Boltzmann equation in r²SCAN, with Cs's mass set to 265.8 run on CsVN2 (Fd-3m), temperature: 300, mass of: Cs, mass: 265.8 finished: off-diagonal share of the phonon thermal conductivity at 300 K from r2SCAN Boltzmann transport with one atomic species assigned a different mass = 13.09 %, r2SCAN BTE 4ph share of heat-carrying phonon scattering at T = 300 K with mass substitution on one element = 14.4 %, phonon mean free path at 50% cumulative lattice thermal conductivity at 300 K (BTE, r2SCAN, one element's mass changed) = 6.1 nm, κph,a (300 K, r2SCAN BTE, modified mass for one atomic species) = 8.29 W m-1 K-1, b-axis lattice thermal conductivity at 300 K (BTE, r2SCAN) with the atomic mass of one element changed = 8.29 W m-1 K-1, κL along c at 300 K (r2SCAN BTE, mass of one atomic species changed) = 8.29 W m-1 K-1
Boltzmann equation in r²SCAN, with Li's mass set to 63.5 run on Li3TaTe4 (I-42m), temperature: 300, mass of: Li, mass: 63.5 finished: off-diagonal share of the phonon thermal conductivity at 300 K from r2SCAN Boltzmann transport with one atomic species assigned a different mass = 10.61 %, r2SCAN BTE 4ph share of heat-carrying phonon scattering at T = 300 K with mass substitution on one element = 34.2 %, phonon mean free path at 50% cumulative lattice thermal conductivity at 300 K (BTE, r2SCAN, one element's mass changed) = 20.8 nm, κph,a (300 K, r2SCAN BTE, modified mass for one atomic species) = 0.80 W m-1 K-1, b-axis lattice thermal conductivity at 300 K (BTE, r2SCAN) with the atomic mass of one element changed = 0.80 W m-1 K-1, κL along c at 300 K (r2SCAN BTE, mass of one atomic species changed) = 0.68 W m-1 K-1
Boltzmann equation in r²SCAN+rVV10, with S's mass set to 16 run on 3R-MoS2 (R3m), temperature: 300, mass of: S, mass: 16.0 finished: off-diagonal share of the phonon thermal conductivity at 300 K from r2SCAN Boltzmann transport with one atomic species assigned a different mass = 0.03 %, r2SCAN BTE 4ph share of heat-carrying phonon scattering at T = 300 K with mass substitution on one element = 2.2 %, phonon mean free path at 50% cumulative lattice thermal conductivity at 300 K (BTE, r2SCAN, one element's mass changed) = 193.6 nm, κph,a (300 K, r2SCAN BTE, modified mass for one atomic species) = 145.18 W m-1 K-1, b-axis lattice thermal conductivity at 300 K (BTE, r2SCAN) with the atomic mass of one element changed = 145.18 W m-1 K-1, κL along c at 300 K (r2SCAN BTE, mass of one atomic species changed) = 3.08 W m-1 K-1
Boltzmann equation in r²SCAN, with Mg's mass set to 6 run on MgNi3O7 (R-3), temperature: 300, mass of: Mg, mass: 6.0 finished: off-diagonal share of the phonon thermal conductivity at 300 K from r2SCAN Boltzmann transport with one atomic species assigned a different mass = 1.04 %, r2SCAN BTE 4ph share of heat-carrying phonon scattering at T = 300 K with mass substitution on one element = 2.4 %, phonon mean free path at 50% cumulative lattice thermal conductivity at 300 K (BTE, r2SCAN, one element's mass changed) = 162.6 nm, κph,a (300 K, r2SCAN BTE, modified mass for one atomic species) = 69.40 W m-1 K-1, b-axis lattice thermal conductivity at 300 K (BTE, r2SCAN) with the atomic mass of one element changed = 69.40 W m-1 K-1, κL along c at 300 K (r2SCAN BTE, mass of one atomic species changed) = 8.95 W m-1 K-1
Boltzmann equation in r²SCAN, with N's mass set to 3 run on BeWN2 (P6_3mc), temperature: 300, mass of: N, mass: 3.0 finished: off-diagonal share of the phonon thermal conductivity at 300 K from r2SCAN Boltzmann transport with one atomic species assigned a different mass = 0.06 %, r2SCAN BTE 4ph share of heat-carrying phonon scattering at T = 300 K with mass substitution on one element = 5.7 %, phonon mean free path at 50% cumulative lattice thermal conductivity at 300 K (BTE, r2SCAN, one element's mass changed) = 265.8 nm, κph,a (300 K, r2SCAN BTE, modified mass for one atomic species) = 105.20 W m-1 K-1, b-axis lattice thermal conductivity at 300 K (BTE, r2SCAN) with the atomic mass of one element changed = 105.20 W m-1 K-1, κL along c at 300 K (r2SCAN BTE, mass of one atomic species changed) = 109.83 W m-1 K-1
Boltzmann equation in r²SCAN, with O's mass set to 32.3 run on PtSn3O8 (Cmmm), temperature: 300, mass of: O, mass: 32.3 finished: off-diagonal share of the phonon thermal conductivity at 300 K from r2SCAN Boltzmann transport with one atomic species assigned a different mass = 1.06 %, r2SCAN BTE 4ph share of heat-carrying phonon scattering at T = 300 K with mass substitution on one element = 8.0 %, phonon mean free path at 50% cumulative lattice thermal conductivity at 300 K (BTE, r2SCAN, one element's mass changed) = 69.5 nm, κph,a (300 K, r2SCAN BTE, modified mass for one atomic species) = 23.91 W m-1 K-1, b-axis lattice thermal conductivity at 300 K (BTE, r2SCAN) with the atomic mass of one element changed = 23.09 W m-1 K-1, κL along c at 300 K (r2SCAN BTE, mass of one atomic species changed) = 38.18 W m-1 K-1
Boltzmann equation in r²SCAN+rVV10, with Mg's mass set to 65.4 run on MgCd2As2 (I4_1/acd), temperature: 300, mass of: Mg, mass: 65.4 finished: off-diagonal share of the phonon thermal conductivity at 300 K from r2SCAN Boltzmann transport with one atomic species assigned a different mass = 33.89 %, r2SCAN BTE 4ph share of heat-carrying phonon scattering at T = 300 K with mass substitution on one element = 11.7 %, phonon mean free path at 50% cumulative lattice thermal conductivity at 300 K (BTE, r2SCAN, one element's mass changed) = 51.5 nm, κph,a (300 K, r2SCAN BTE, modified mass for one atomic species) = 0.92 W m-1 K-1, b-axis lattice thermal conductivity at 300 K (BTE, r2SCAN) with the atomic mass of one element changed = 0.92 W m-1 K-1, κL along c at 300 K (r2SCAN BTE, mass of one atomic species changed) = 0.75 W m-1 K-1
Boltzmann equation in r²SCAN, with Ca's mass set to 137.3 run on Sr2CaNb4O8Te (P21/m), temperature: 300, mass of: Ca, mass: 137.3 finished: off-diagonal share of the phonon thermal conductivity at 300 K from r2SCAN Boltzmann transport with one atomic species assigned a different mass = 3.31 %, r2SCAN BTE 4ph share of heat-carrying phonon scattering at T = 300 K with mass substitution on one element = 4.9 %, phonon mean free path at 50% cumulative lattice thermal conductivity at 300 K (BTE, r2SCAN, one element's mass changed) = 19.6 nm, κph,a (300 K, r2SCAN BTE, modified mass for one atomic species) = 12.46 W m-1 K-1, b-axis lattice thermal conductivity at 300 K (BTE, r2SCAN) with the atomic mass of one element changed = 12.51 W m-1 K-1, κL along c at 300 K (r2SCAN BTE, mass of one atomic species changed) = 1.92 W m-1 K-1
Boltzmann equation in r²SCAN+rVV10, with Rh's mass set to 192 run on BiRhS (P2_13), temperature: 300, mass of: Rh, mass: 192.0 finished: off-diagonal share of the phonon thermal conductivity at 300 K from r2SCAN Boltzmann transport with one atomic species assigned a different mass = 0.00 %, r2SCAN BTE 4ph share of heat-carrying phonon scattering at T = 300 K with mass substitution on one element = 7.0 %, phonon mean free path at 50% cumulative lattice thermal conductivity at 300 K (BTE, r2SCAN, one element's mass changed) = 153.9 nm, κph,a (300 K, r2SCAN BTE, modified mass for one atomic species) = 17.17 W m-1 K-1, b-axis lattice thermal conductivity at 300 K (BTE, r2SCAN) with the atomic mass of one element changed = 17.17 W m-1 K-1, κL along c at 300 K (r2SCAN BTE, mass of one atomic species changed) = 17.17 W m-1 K-1
Boltzmann equation in r²SCAN, with K's mass set to 85.5 run on KIrO2 (P6_3/mmc), temperature: 300, mass of: K, mass: 85.5 finished: off-diagonal share of the phonon thermal conductivity at 300 K from r2SCAN Boltzmann transport with one atomic species assigned a different mass = 0.33 %, r2SCAN BTE 4ph share of heat-carrying phonon scattering at T = 300 K with mass substitution on one element = 12.8 %, phonon mean free path at 50% cumulative lattice thermal conductivity at 300 K (BTE, r2SCAN, one element's mass changed) = 64.0 nm, κph,a (300 K, r2SCAN BTE, modified mass for one atomic species) = 52.83 W m-1 K-1, b-axis lattice thermal conductivity at 300 K (BTE, r2SCAN) with the atomic mass of one element changed = 52.83 W m-1 K-1, κL along c at 300 K (r2SCAN BTE, mass of one atomic species changed) = 6.89 W m-1 K-1
Boltzmann equation in r²SCAN, with Rb's mass set to 204.4 run on RbCuHfS3 (Cmcm), temperature: 300, mass of: Rb, mass: 204.4 finished: off-diagonal share of the phonon thermal conductivity at 300 K from r2SCAN Boltzmann transport with one atomic species assigned a different mass = 6.00 %, r2SCAN BTE 4ph share of heat-carrying phonon scattering at T = 300 K with mass substitution on one element = 17.0 %, phonon mean free path at 50% cumulative lattice thermal conductivity at 300 K (BTE, r2SCAN, one element's mass changed) = 11.5 nm, κph,a (300 K, r2SCAN BTE, modified mass for one atomic species) = 3.75 W m-1 K-1, b-axis lattice thermal conductivity at 300 K (BTE, r2SCAN) with the atomic mass of one element changed = 0.86 W m-1 K-1, κL along c at 300 K (r2SCAN BTE, mass of one atomic species changed) = 3.28 W m-1 K-1
Boltzmann equation in r²SCAN+D4, with Se's mass set to 32.1 run on 2H-MoSe2, temperature: 300, mass of: Se, mass: 32.1 finished: off-diagonal share of the phonon thermal conductivity at 300 K from r2SCAN Boltzmann transport with one atomic species assigned a different mass = 0.07 %, r2SCAN BTE 4ph share of heat-carrying phonon scattering at T = 300 K with mass substitution on one element = 2.4 %, phonon mean free path at 50% cumulative lattice thermal conductivity at 300 K (BTE, r2SCAN, one element's mass changed) = 194.0 nm, κph,a (300 K, r2SCAN BTE, modified mass for one atomic species) = 87.43 W m-1 K-1, b-axis lattice thermal conductivity at 300 K (BTE, r2SCAN) with the atomic mass of one element changed = 87.43 W m-1 K-1, κL along c at 300 K (r2SCAN BTE, mass of one atomic species changed) = 2.79 W m-1 K-1
Boltzmann equation in r²SCAN, with Mg's mass set to 209 run on MgPo (F-43m), temperature: 300, mass of: Mg, mass: 209.0 finished: off-diagonal share of the phonon thermal conductivity at 300 K from r2SCAN Boltzmann transport with one atomic species assigned a different mass = 1.09 %, r2SCAN BTE 4ph share of heat-carrying phonon scattering at T = 300 K with mass substitution on one element = 21.7 %, phonon mean free path at 50% cumulative lattice thermal conductivity at 300 K (BTE, r2SCAN, one element's mass changed) = 145.4 nm, κph,a (300 K, r2SCAN BTE, modified mass for one atomic species) = 4.93 W m-1 K-1, b-axis lattice thermal conductivity at 300 K (BTE, r2SCAN) with the atomic mass of one element changed = 4.93 W m-1 K-1, κL along c at 300 K (r2SCAN BTE, mass of one atomic species changed) = 4.93 W m-1 K-1
Boltzmann equation in r²SCAN, with K's mass set to 133 run on KAl3GeSb2 (Pnnm), temperature: 300, mass of: K, mass: 133.0 finished: off-diagonal share of the phonon thermal conductivity at 300 K from r2SCAN Boltzmann transport with one atomic species assigned a different mass = 3.37 %, r2SCAN BTE 4ph share of heat-carrying phonon scattering at T = 300 K with mass substitution on one element = 13.1 %, phonon mean free path at 50% cumulative lattice thermal conductivity at 300 K (BTE, r2SCAN, one element's mass changed) = 30.0 nm, κph,a (300 K, r2SCAN BTE, modified mass for one atomic species) = 2.63 W m-1 K-1, b-axis lattice thermal conductivity at 300 K (BTE, r2SCAN) with the atomic mass of one element changed = 1.80 W m-1 K-1, κL along c at 300 K (r2SCAN BTE, mass of one atomic species changed) = 5.57 W m-1 K-1
Boltzmann equation in r²SCAN, with Cu's mass set to 10.8 run on 3R-CuAlO2, temperature: 300, mass of: Cu, mass: 10.8 finished: off-diagonal share of the phonon thermal conductivity at 300 K from r2SCAN Boltzmann transport with one atomic species assigned a different mass = 0.29 %, r2SCAN BTE 4ph share of heat-carrying phonon scattering at T = 300 K with mass substitution on one element = 10.6 %, phonon mean free path at 50% cumulative lattice thermal conductivity at 300 K (BTE, r2SCAN, one element's mass changed) = 91.2 nm, κph,a (300 K, r2SCAN BTE, modified mass for one atomic species) = 57.77 W m-1 K-1, b-axis lattice thermal conductivity at 300 K (BTE, r2SCAN) with the atomic mass of one element changed = 57.77 W m-1 K-1, κL along c at 300 K (r2SCAN BTE, mass of one atomic species changed) = 71.80 W m-1 K-1
Boltzmann equation in r²SCAN, with Mg's mass set to 65.4 run on MgS (F-43m), temperature: 300, mass of: Mg, mass: 65.4 finished: off-diagonal share of the phonon thermal conductivity at 300 K from r2SCAN Boltzmann transport with one atomic species assigned a different mass = 0.54 %, r2SCAN BTE 4ph share of heat-carrying phonon scattering at T = 300 K with mass substitution on one element = 13.2 %, phonon mean free path at 50% cumulative lattice thermal conductivity at 300 K (BTE, r2SCAN, one element's mass changed) = 174.7 nm, κph,a (300 K, r2SCAN BTE, modified mass for one atomic species) = 30.77 W m-1 K-1, b-axis lattice thermal conductivity at 300 K (BTE, r2SCAN) with the atomic mass of one element changed = 30.77 W m-1 K-1, κL along c at 300 K (r2SCAN BTE, mass of one atomic species changed) = 30.77 W m-1 K-1
Boltzmann equation in r²SCAN+rVV10, with Ge's mass set to 28.1 run on zinc blende GeC, temperature: 300, mass of: Ge, mass: 28.1 finished: off-diagonal share of the phonon thermal conductivity at 300 K from r2SCAN Boltzmann transport with one atomic species assigned a different mass = 0.69 %, r2SCAN BTE 4ph share of heat-carrying phonon scattering at T = 300 K with mass substitution on one element = 1.5 %, phonon mean free path at 50% cumulative lattice thermal conductivity at 300 K (BTE, r2SCAN, one element's mass changed) = 687.3 nm, κph,a (300 K, r2SCAN BTE, modified mass for one atomic species) = 360.73 W m-1 K-1, b-axis lattice thermal conductivity at 300 K (BTE, r2SCAN) with the atomic mass of one element changed = 360.73 W m-1 K-1, κL along c at 300 K (r2SCAN BTE, mass of one atomic species changed) = 360.73 W m-1 K-1
Boltzmann equation in r²SCAN+rVV10, with Se's mass set to 127.6 run on ordered ZnTe0.75Se0.25 (P-43m), temperature: 300, grain: 50, mass of: Se, mass: 127.6 finished: off-diagonal share of the phonon thermal conductivity at 300 K from r2SCAN Boltzmann transport with one atomic species assigned a different mass = 1.31 %, r2SCAN BTE 4ph share of heat-carrying phonon scattering at T = 300 K with mass substitution on one element = 21.2 %, phonon mean free path at 50% cumulative lattice thermal conductivity at 300 K (BTE, r2SCAN, one element's mass changed) = 311.7 nm, κph,a (300 K, r2SCAN BTE, modified mass for one atomic species) = 15.90 W m-1 K-1, b-axis lattice thermal conductivity at 300 K (BTE, r2SCAN) with the atomic mass of one element changed = 15.90 W m-1 K-1, κL along c at 300 K (r2SCAN BTE, mass of one atomic species changed) = 15.90 W m-1 K-1
Boltzmann equation in r²SCAN+rVV10, with Zn's mass set to 9 run on ZnBeTe2 (P-4m2), temperature: 300, mass of: Zn, mass: 9.0 finished: off-diagonal share of the phonon thermal conductivity at 300 K from r2SCAN Boltzmann transport with one atomic species assigned a different mass = 0.15 %, r2SCAN BTE 4ph share of heat-carrying phonon scattering at T = 300 K with mass substitution on one element = 10.8 %, phonon mean free path at 50% cumulative lattice thermal conductivity at 300 K (BTE, r2SCAN, one element's mass changed) = 122.7 nm, κph,a (300 K, r2SCAN BTE, modified mass for one atomic species) = 38.30 W m-1 K-1, b-axis lattice thermal conductivity at 300 K (BTE, r2SCAN) with the atomic mass of one element changed = 38.30 W m-1 K-1, κL along c at 300 K (r2SCAN BTE, mass of one atomic species changed) = 34.02 W m-1 K-1
Boltzmann equation in r²SCAN+rVV10, with Si's mass set to 72.6 run on chalcopyrite MgSiN2 (I-42d), temperature: 300, grain: 20, mass of: Si, mass: 72.6 finished: off-diagonal share of the phonon thermal conductivity at 300 K from r2SCAN Boltzmann transport with one atomic species assigned a different mass = 0.51 %, r2SCAN BTE 4ph share of heat-carrying phonon scattering at T = 300 K with mass substitution on one element = 1.6 %, phonon mean free path at 50% cumulative lattice thermal conductivity at 300 K (BTE, r2SCAN, one element's mass changed) = 132.3 nm, κph,a (300 K, r2SCAN BTE, modified mass for one atomic species) = 63.02 W m-1 K-1, b-axis lattice thermal conductivity at 300 K (BTE, r2SCAN) with the atomic mass of one element changed = 63.02 W m-1 K-1, κL along c at 300 K (r2SCAN BTE, mass of one atomic species changed) = 64.31 W m-1 K-1
Boltzmann equation in r²SCAN, with As's mass set to 30 run on ThAsH (P6_3/mmc), temperature: 300, mass of: As, mass: 30.0 finished: off-diagonal share of the phonon thermal conductivity at 300 K from r2SCAN Boltzmann transport with one atomic species assigned a different mass = 0.12 %, r2SCAN BTE 4ph share of heat-carrying phonon scattering at T = 300 K with mass substitution on one element = 12.2 %, phonon mean free path at 50% cumulative lattice thermal conductivity at 300 K (BTE, r2SCAN, one element's mass changed) = 117.9 nm, κph,a (300 K, r2SCAN BTE, modified mass for one atomic species) = 29.75 W m-1 K-1, b-axis lattice thermal conductivity at 300 K (BTE, r2SCAN) with the atomic mass of one element changed = 29.75 W m-1 K-1, κL along c at 300 K (r2SCAN BTE, mass of one atomic species changed) = 22.25 W m-1 K-1
Boltzmann equation in r²SCAN, with Y's mass set to 22 run on cubic pyrochlore Y2Ge2O7, temperature: 300, mass of: Y, mass: 22.0 finished: off-diagonal share of the phonon thermal conductivity at 300 K from r2SCAN Boltzmann transport with one atomic species assigned a different mass = 8.10 %, r2SCAN BTE 4ph share of heat-carrying phonon scattering at T = 300 K with mass substitution on one element = 3.3 %, phonon mean free path at 50% cumulative lattice thermal conductivity at 300 K (BTE, r2SCAN, one element's mass changed) = 38.2 nm, κph,a (300 K, r2SCAN BTE, modified mass for one atomic species) = 8.50 W m-1 K-1, b-axis lattice thermal conductivity at 300 K (BTE, r2SCAN) with the atomic mass of one element changed = 8.50 W m-1 K-1, κL along c at 300 K (r2SCAN BTE, mass of one atomic species changed) = 8.50 W m-1 K-1
Boltzmann equation in r²SCAN, with Ga's mass set to 27 run on CuAu-ordered Ga0.5Al0.5N (P-4m2), temperature: 300, grain: 20, mass of: Ga, mass: 27.0 finished: off-diagonal share of the phonon thermal conductivity at 300 K from r2SCAN Boltzmann transport with one atomic species assigned a different mass = 0.03 %, r2SCAN BTE 4ph share of heat-carrying phonon scattering at T = 300 K with mass substitution on one element = 2.1 %, phonon mean free path at 50% cumulative lattice thermal conductivity at 300 K (BTE, r2SCAN, one element's mass changed) = 182.7 nm, κph,a (300 K, r2SCAN BTE, modified mass for one atomic species) = 239.83 W m-1 K-1, b-axis lattice thermal conductivity at 300 K (BTE, r2SCAN) with the atomic mass of one element changed = 239.83 W m-1 K-1, κL along c at 300 K (r2SCAN BTE, mass of one atomic species changed) = 230.12 W m-1 K-1
Boltzmann equation in r²SCAN, with In's mass set to 69.7 run on luzonite-type In0.25Ga0.75N, temperature: 300, mass of: In, mass: 69.7 finished: off-diagonal share of the phonon thermal conductivity at 300 K from r2SCAN Boltzmann transport with one atomic species assigned a different mass = 0.00 %, r2SCAN BTE 4ph share of heat-carrying phonon scattering at T = 300 K with mass substitution on one element = 6.0 %, phonon mean free path at 50% cumulative lattice thermal conductivity at 300 K (BTE, r2SCAN, one element's mass changed) = 224.0 nm, κph,a (300 K, r2SCAN BTE, modified mass for one atomic species) = 120.04 W m-1 K-1, b-axis lattice thermal conductivity at 300 K (BTE, r2SCAN) with the atomic mass of one element changed = 120.04 W m-1 K-1, κL along c at 300 K (r2SCAN BTE, mass of one atomic species changed) = 120.04 W m-1 K-1
Boltzmann equation in r²SCAN, with Sc's mass set to 114.8 run on Sc3In5O12 (R-3), temperature: 300, mass of: Sc, mass: 114.8 finished: off-diagonal share of the phonon thermal conductivity at 300 K from r2SCAN Boltzmann transport with one atomic species assigned a different mass = 9.36 %, r2SCAN BTE 4ph share of heat-carrying phonon scattering at T = 300 K with mass substitution on one element = 3.0 %, phonon mean free path at 50% cumulative lattice thermal conductivity at 300 K (BTE, r2SCAN, one element's mass changed) = 118.1 nm, κph,a (300 K, r2SCAN BTE, modified mass for one atomic species) = 11.10 W m-1 K-1, b-axis lattice thermal conductivity at 300 K (BTE, r2SCAN) with the atomic mass of one element changed = 11.10 W m-1 K-1, κL along c at 300 K (r2SCAN BTE, mass of one atomic species changed) = 11.40 W m-1 K-1
Boltzmann equation in r²SCAN, with Au's mass set to 107.9 run on CuAuSiTe3 (Cc), temperature: 300, mass of: Au, mass: 107.9 finished: off-diagonal share of the phonon thermal conductivity at 300 K from r2SCAN Boltzmann transport with one atomic species assigned a different mass = 12.65 %, r2SCAN BTE 4ph share of heat-carrying phonon scattering at T = 300 K with mass substitution on one element = 26.0 %, phonon mean free path at 50% cumulative lattice thermal conductivity at 300 K (BTE, r2SCAN, one element's mass changed) = 64.4 nm, κph,a (300 K, r2SCAN BTE, modified mass for one atomic species) = 0.85 W m-1 K-1, b-axis lattice thermal conductivity at 300 K (BTE, r2SCAN) with the atomic mass of one element changed = 0.82 W m-1 K-1, κL along c at 300 K (r2SCAN BTE, mass of one atomic species changed) = 0.84 W m-1 K-1
Boltzmann equation in r²SCAN, with Zn's mass set to 9 run on chalcopyrite-type ZnGeP2, temperature: 300, mass of: Zn, mass: 9.0 finished: off-diagonal share of the phonon thermal conductivity at 300 K from r2SCAN Boltzmann transport with one atomic species assigned a different mass = 0.33 %, r2SCAN BTE 4ph share of heat-carrying phonon scattering at T = 300 K with mass substitution on one element = 5.8 %, phonon mean free path at 50% cumulative lattice thermal conductivity at 300 K (BTE, r2SCAN, one element's mass changed) = 461.4 nm, κph,a (300 K, r2SCAN BTE, modified mass for one atomic species) = 50.55 W m-1 K-1, b-axis lattice thermal conductivity at 300 K (BTE, r2SCAN) with the atomic mass of one element changed = 50.55 W m-1 K-1, κL along c at 300 K (r2SCAN BTE, mass of one atomic species changed) = 50.89 W m-1 K-1
Boltzmann equation in r²SCAN, with V's mass set to 181 run on sulvanite-type Cu3VTe4 (P-43m), temperature: 300, mass of: V, mass: 181.0 finished: off-diagonal share of the phonon thermal conductivity at 300 K from r2SCAN Boltzmann transport with one atomic species assigned a different mass = 0.82 %, r2SCAN BTE 4ph share of heat-carrying phonon scattering at T = 300 K with mass substitution on one element = 9.0 %, phonon mean free path at 50% cumulative lattice thermal conductivity at 300 K (BTE, r2SCAN, one element's mass changed) = 108.7 nm, κph,a (300 K, r2SCAN BTE, modified mass for one atomic species) = 5.81 W m-1 K-1, b-axis lattice thermal conductivity at 300 K (BTE, r2SCAN) with the atomic mass of one element changed = 5.81 W m-1 K-1, κL along c at 300 K (r2SCAN BTE, mass of one atomic species changed) = 5.81 W m-1 K-1
Boltzmann equation in r²SCAN, with Sn's mass set to 28.1 run on Be2SnSiP4 (I-4), temperature: 300, mass of: Sn, mass: 28.1 finished: off-diagonal share of the phonon thermal conductivity at 300 K from r2SCAN Boltzmann transport with one atomic species assigned a different mass = 0.17 %, r2SCAN BTE 4ph share of heat-carrying phonon scattering at T = 300 K with mass substitution on one element = 5.2 %, phonon mean free path at 50% cumulative lattice thermal conductivity at 300 K (BTE, r2SCAN, one element's mass changed) = 349.5 nm, κph,a (300 K, r2SCAN BTE, modified mass for one atomic species) = 75.73 W m-1 K-1, b-axis lattice thermal conductivity at 300 K (BTE, r2SCAN) with the atomic mass of one element changed = 75.73 W m-1 K-1, κL along c at 300 K (r2SCAN BTE, mass of one atomic species changed) = 66.81 W m-1 K-1
Boltzmann equation in r²SCAN, with Si's mass set to 12 run on SiC7 (P-43m), temperature: 300, grain: 20, mass of: Si, mass: 12.0 finished: off-diagonal share of the phonon thermal conductivity at 300 K from r2SCAN Boltzmann transport with one atomic species assigned a different mass = 0.00 %, r2SCAN BTE 4ph share of heat-carrying phonon scattering at T = 300 K with mass substitution on one element = 1.0 %, phonon mean free path at 50% cumulative lattice thermal conductivity at 300 K (BTE, r2SCAN, one element's mass changed) = 159.0 nm, κph,a (300 K, r2SCAN BTE, modified mass for one atomic species) = 315.17 W m-1 K-1, b-axis lattice thermal conductivity at 300 K (BTE, r2SCAN) with the atomic mass of one element changed = 315.17 W m-1 K-1, κL along c at 300 K (r2SCAN BTE, mass of one atomic species changed) = 315.17 W m-1 K-1
Boltzmann equation in r²SCAN, with Ba's mass set to 40.1 run on BaSr2Nb4O8Te (P2_1/m), temperature: 300, mass of: Ba, mass: 40.1 finished: off-diagonal share of the phonon thermal conductivity at 300 K from r2SCAN Boltzmann transport with one atomic species assigned a different mass = 4.29 %, r2SCAN BTE 4ph share of heat-carrying phonon scattering at T = 300 K with mass substitution on one element = 5.6 %, phonon mean free path at 50% cumulative lattice thermal conductivity at 300 K (BTE, r2SCAN, one element's mass changed) = 16.4 nm, κph,a (300 K, r2SCAN BTE, modified mass for one atomic species) = 9.61 W m-1 K-1, b-axis lattice thermal conductivity at 300 K (BTE, r2SCAN) with the atomic mass of one element changed = 10.15 W m-1 K-1, κL along c at 300 K (r2SCAN BTE, mass of one atomic species changed) = 1.75 W m-1 K-1
Boltzmann equation in r²SCAN, with Th's mass set to 140.1 run on CeThO4 (R-3m), temperature: 300, mass of: Th, mass: 140.1 finished: off-diagonal share of the phonon thermal conductivity at 300 K from r2SCAN Boltzmann transport with one atomic species assigned a different mass = 5.35 %, r2SCAN BTE 4ph share of heat-carrying phonon scattering at T = 300 K with mass substitution on one element = 4.3 %, phonon mean free path at 50% cumulative lattice thermal conductivity at 300 K (BTE, r2SCAN, one element's mass changed) = 19.6 nm, κph,a (300 K, r2SCAN BTE, modified mass for one atomic species) = 9.84 W m-1 K-1, b-axis lattice thermal conductivity at 300 K (BTE, r2SCAN) with the atomic mass of one element changed = 9.84 W m-1 K-1, κL along c at 300 K (r2SCAN BTE, mass of one atomic species changed) = 10.35 W m-1 K-1